Computed values

Hydrogen at an interstitial site complexed with a substitutional oxygen impurity at the phosphorus site in 3C-GaP (charge +1, spin 1/2, about Cs symmetry, nucleus: P with 4 Ga at 2.35 to 2.36 Å, 5.82 Å from the atom with the most spin, mean of 2 alike) was studied in DFT-HSE06 (remark: this charge is never the stable one; the isotropic part lacks core polarization), where its smallest-magnitude principal value of the ³¹P hyperfine tensor equals 30.4 MHz, its intermediate-magnitude principal value of the ³¹P hyperfine tensor equals 31.1 MHz and its ³¹P A-tensor principal component of greatest magnitude equals 47.2 MHz.